Computed values

| crystal | symmetry | theory | result |
|---|---|---|---|
| Ba3CeNi2O8 | P-3m1 | r2SCAN+U | effective hole mass parallel to the ab plane 6.7 m0; hole mass parallel to the c-axis 6.2 m0 |
| K2RuONBr5 | Pnma | r2SCAN+rVV10 | effective mass of holes in the b direction 2.8 m0; a-axis hole mass m<sub>h</sub>,a 24 m0 |
| C12H12CoN10O10S2 | P-1 | r2SCAN+rVV10 | hole effective mass at 6° from the b axis 33 m0 |
| NaTiSbO<sub>5</sub> | No. 15 | DFT (r2SCAN) | hole effective mass at 9° from the c axis 2.5 m0; hole effective mass at 9° from the a* axis 12 m0; effective mass of holes in the b direction 15 m0 |
| ordered CuI<sub>0.5</sub>Br<sub>0.25</sub>Cl<sub>0.25</sub> | No. 121 | DFT (r2SCAN) | effective hole mass parallel to the ab plane 1.2 m0; hole mass parallel to the c-axis 1.3 m0 |
| C8H6Cl2LiN2O5 | P-1 | r2SCAN+rVV10 | [110] hole mass 15 m0 |
| BaV<sub>4</sub>O<sub>9</sub> | No. 13 | r2SCAN+U | hole mass parallel to the c-axis 2.2 m0; effective mass of holes in the b direction 2.6 m0 |
| quartz-type BPO<sub>4</sub> | No. 152 | DFT (r2SCAN) | effective hole mass parallel to the ab plane 7.5 m0; hole mass parallel to the c-axis 2.1 m0 |
| Cu2C4N2H3SCl | P-1 | r2SCAN+rVV10 | hole effective mass at 12° from the b axis 3.3 m0; hole effective mass at 16° from the a* axis 5.8 m0; hole effective mass at 7° from the normal to the ab plane 22 m0 |
| NaCu2H3S2O10 | C2/m | DFT (r2SCAN) | effective mass of holes in the b direction 6.0 m0; effective hole mass along a direction 6° from the a axis 7.9 m0 |
| RbBaAs | No. 62 | r2SCAN+rVV10 | effective mass of holes in the b direction 0.84 m0; hole mass parallel to the c-axis 1.3 m0; a-axis hole mass m<sub>h</sub>,a 2.6 m0 |
| K<sub>2</sub>UB<sub>2</sub>O<sub>7</sub> | No. 15 | DFT (r2SCAN) | effective mass of holes in the b direction 1.5 m0; hole effective mass along a direction 5° from [101] 4.0 m0; hole effective mass along a direction 5° from [10−1] 19 m0 |